Simulation summary

Within HSEsol, the Co₆PdNi (11-20) surface in P3m1 (5.0 Å film) is found to have a calculated band gap of 0.00 eV.
Within HSE, Sr₂OsH₆ in Fm-3m is found to have a calculated band gap of 3.68 eV.
Within GGA-PBEsol, a film, in (001) orientation, of Ca₃Mg₂In₂ (about 10 Å thick (on the ordered crystal's own axes), with Li for the outermost Ca) is found to have a calculated band gap of 0.00 eV.
Within HSE, FrLiTe in P4/nmm is found to have a calculated band gap of 2.60 eV.
Within GGA-PBEsol, the CaYAuGe (110) surface in F-43m (10.1 Å film) is found to have a calculated band gap of 0.00 eV.
A film, in (101) orientation, of Sc₂ZrGa₂ (about 12 Å thick (on the ordered crystal's own axes), with Sn for the outermost Ga) was studied in HSE, where its calculated band gap equals 0.00 eV.
the TaRhAl₂ (110) surface in P4/mmm (8.3 Å film) was studied in HSEsol, where its calculated band gap equals 0.00 eV.
Within HSE03, a sheet of Hf2Sn3Se10 in C2/m (1 layer) (remark: doubtful) is found to have a calculated band gap of 0.26 eV.
Within HISS, the Ti₅PtZn₂ (100) surface in I4/mmm (9.5 Å film) is found to have a calculated band gap of 0.00 eV.
CuMnGaSe₃ in P1 was studied in GGA-PBEsol, where its calculated band gap equals 0.00 eV.
Within r²SCAN, La₄Ru₄AlGa in C2 is found to have a calculated band gap of 0.00 eV.
Within HSE12s, the PtPd₂Cu (010) surface in Cmcm (7.7 Å film) is found to have a calculated band gap of 0.00 eV.
the Ba₆Pd₂Zn (11-20) surface in P-31m (7.9 Å film) was studied in HISS, where its calculated band gap equals 0.00 eV.
the Mn₄Co₃Ni (110) surface in P4/mmm (4.0 Å film) was studied in r2SCAN+rVV10, where its calculated band gap equals 0.00 eV.
the Ti₂IrGe₂ (101) surface in P4/mnc (9.6 Å film) was studied in HSE, where its calculated band gap equals 0.00 eV.
Within GGA-PBEsol, the ZrTi₂V₂N₅ (110) surface in I4/mmm (8.5 Å film) is found to have a calculated band gap of 0.00 eV.